Calculated properties

## palladium metaarsenate [P-31m, #162]
hybrid DFT (HSE06) results
ε∞: 4.47
index of refraction (n): 2.11
Δn: 0.031
sub-gap reflectivity R: 0.128
αe: 12.2 Å³ per formula unit

## PtAsP [P213]
DFT (r2SCAN) results
remark: signs depend on the cell's orientation
piezoelectric stress coefficient e14: 0.00 C/m2